Relaxed structures from a DFT study of Be on C's site next to Be on C's site in C (Fd-3m)

They can include metastable forms, forms that only their symmetry keeps from distorting, and reference structures, such as a clean host or a free molecule. Many lattices were held, and may come from another functional. Learned potentials proposed many of the starting structures, and made any amorphous part.

A supercell with the defect (2 Be and 214 C atoms, charge +1, net moment 1 μB), relaxed in HSE06:
216
Lattice="0 0 10.6793 0 -10.6793 0 10.6793 0 0" pbc="T T T"
Be 1.785 -4.454 0.026
C 0.445 -10.237 0.447
C 4.007 -10.235 0.444
C 7.564 -10.234 0.446
C 2.227 -8.46 0.442
C 5.79 -8.459 0.438
C 9.336 -8.465 0.447
C 0.429 -6.707 0.446
C 4.053 -6.722 0.358
C 7.565 -6.676 0.444
C 5.79 -4.897 0.441
C 4.037 -3.098 0.446
C 7.567 -3.115 0.447
C 5.795 -1.326 0.446
C 9.343 -4.9 0.452
C 0.427 -3.097 0.476
C 2.23 -1.334 0.451
C 9.34 -1.33 0.451
Be 2.874 -5.544 1.026
C 3.114 -9.343 1.332
C 6.673 -9.343 1.333
C 10.23 -9.35 1.334
C 1.328 -7.57 1.327
C 4.882 -7.551 1.315
C 8.451 -7.567 1.335
C 6.673 -5.783 1.332
C 10.234 -5.787 1.34
C 4.9 -3.998 1.326
C 8.453 -4.005 1.34
C 3.117 -2.225 1.34
C 6.679 -2.22 1.333
C 1.335 -0.444 1.34
C 4.897 -0.442 1.335
C 8.451 -0.441 1.336
C 10.219 -2.21 1.351
C 1.292 -3.962 1.464
C 2.225 -10.233 2.226
C 5.782 -10.229 2.224
C 9.34 -10.234 2.231
C 0.436 -8.467 2.236
C 7.559 -8.451 2.224
C 3.995 -8.443 2.213
C 5.774 -6.664 2.213
C 9.341 -6.676 2.227
C 7.564 -4.895 2.226
C 5.797 -3.106 2.236
C 9.337 -3.114 2.236
C 0.444 -1.328 2.236
C 4.006 -1.332 2.227
C 7.564 -1.331 2.231
C 2.149 -6.71 2.285
C 0.421 -4.889 2.262
C 4.041 -4.819 2.284
C 2.219 -3.091 2.262
C 1.333 -9.345 3.117
C 4.889 -9.334 3.109
C 8.45 -9.342 3.115
C 6.665 -7.559 3.109
C 10.231 -7.565 3.117
C 3.102 -7.545 3.099
C 1.321 -5.779 3.127
C 4.875 -5.772 3.099
C 8.45 -5.785 3.118
C 3.108 -3.991 3.127
C 6.675 -4.003 3.116
C 10.214 -4.005 3.14
C 1.335 -2.205 3.14
C 4.895 -2.222 3.117
C 8.45 -2.222 3.12
C 3.115 -0.441 3.118
C 6.672 -0.441 3.114
C 10.231 -0.441 3.12
C 0.442 -10.235 4.011
C 4.004 -10.229 4.002
C 7.562 -10.232 4.006
C 2.217 -8.459 4.012
C 9.339 -8.456 4.008
C 5.78 -8.449 3.999
C 0.43 -6.682 4.025
C 3.995 -6.665 4.001
C 7.559 -6.674 4.002
C 2.222 -4.892 4.018
C 5.789 -4.887 4.012
C 9.333 -4.894 4.018
C 0.441 -3.111 4.017
C 4.012 -3.1 4.024
C 7.565 -3.112 4.011
C 2.224 -1.323 4.018
C 5.786 -1.329 4.008
C 9.343 -1.334 4.011
C 3.115 -9.342 4.892
C 6.672 -9.342 4.891
C 10.232 -9.345 4.895
C 1.332 -7.566 4.897
C 4.89 -7.56 4.886
C 8.45 -7.565 4.893
C 3.112 -5.782 4.895
C 6.672 -5.785 4.892
C 10.227 -5.784 4.903
C 1.332 -4.003 4.902
C 4.896 -4.002 4.897
C 8.45 -4.005 4.902
C 3.114 -2.218 4.903
C 6.674 -2.223 4.895
C 10.232 -2.223 4.902
C 1.335 -0.441 4.902
C 4.895 -0.441 4.892
C 8.453 -0.444 4.895
C 2.224 -10.235 5.786
C 5.786 -10.233 5.783
C 9.344 -10.236 5.788
C 0.442 -8.46 5.788
C 4.005 -8.453 5.78
C 7.563 -8.456 5.783
C 2.224 -6.676 5.787
C 5.784 -6.675 5.78
C 9.34 -6.679 5.787
C 0.444 -4.896 5.791
C 4.007 -4.894 5.787
C 7.565 -4.894 5.786
C 2.226 -3.114 5.79
C 5.79 -3.112 5.788
C 9.344 -3.115 5.791
C 0.445 -1.335 5.791
C 4.009 -1.33 5.787
C 7.566 -1.334 5.788
C 1.335 -9.352 6.671
C 4.897 -9.344 6.669
C 8.454 -9.346 6.673
C 3.116 -7.568 6.67
C 6.675 -7.566 6.669
C 10.231 -7.57 6.672
C 1.335 -5.789 6.674
C 4.899 -5.786 6.67
C 8.454 -5.788 6.672
C 3.119 -4.005 6.674
C 6.682 -4.004 6.67
C 10.235 -4.007 6.678
C 1.337 -2.225 6.678
C 4.9 -2.222 6.671
C 8.457 -2.225 6.677
C 3.118 -0.444 6.672
C 6.676 -0.444 6.673
C 10.235 -0.447 6.677
C 0.446 -10.239 7.566
C 4.01 -10.238 7.559
C 7.567 -10.237 7.565
C 2.226 -8.468 7.554
C 5.789 -8.458 7.558
C 9.345 -8.46 7.566
C 0.446 -6.685 7.561
C 4.009 -6.678 7.56
C 7.569 -6.679 7.56
C 2.231 -4.901 7.564
C 5.798 -4.896 7.554
C 9.344 -4.898 7.564
C 0.447 -3.117 7.569
C 4.015 -3.115 7.56
C 7.57 -3.116 7.566
C 2.228 -1.334 7.564
C 5.79 -1.335 7.565
C 9.347 -1.337 7.568
C 3.117 -9.356 8.444
C 1.335 -7.59 8.432
C 4.9 -7.57 8.446
C 3.121 -5.79 8.449
C 6.686 -5.786 8.444
C 10.226 -5.801 8.445
C 1.343 -4.013 8.447
C 4.92 -4.005 8.432
C 3.131 -2.216 8.445
C 10.233 -9.352 8.453
C 6.677 -9.346 8.452
C 8.454 -7.57 8.451
C 8.458 -4.007 8.456
C 6.682 -2.224 8.453
C 10.238 -2.229 8.459
C 1.338 -0.449 8.456
C 4.901 -0.444 8.451
C 8.457 -0.447 8.455
C 2.228 -10.239 9.344
C 5.79 -10.237 9.342
C 9.346 -10.239 9.346
C 0.444 -8.465 9.343
C 4.013 -8.474 9.327
C 7.568 -8.46 9.343
C 2.227 -6.713 9.32
C 5.805 -6.683 9.327
C 9.341 -6.684 9.346
C 0.44 -4.918 9.338
C 4.043 -4.896 9.32
C 7.569 -4.897 9.344
C 2.249 -3.11 9.338
C 5.795 -3.114 9.342
C 9.347 -3.117 9.348
C 0.447 -1.338 9.348
C 4.014 -1.331 9.345
C 7.569 -1.336 9.346
C 1.335 -9.351 10.233
C 8.452 -9.351 10.234
C 4.898 -9.349 10.23
C 3.118 -7.585 10.208
C 6.679 -7.568 10.23
C 10.218 -7.587 10.234
C 1.309 -5.92 10.197
C 4.916 -5.787 10.208
C 8.455 -5.789 10.235
C 3.25 -3.978 10.196
C 6.681 -4.005 10.232
C 10.227 -4.011 10.245
C 1.341 -2.217 10.244
C 4.917 -2.208 10.233
C 8.457 -2.225 10.237
C 3.119 -0.445 10.235
C 6.681 -0.442 10.233
C 10.235 -0.447 10.237
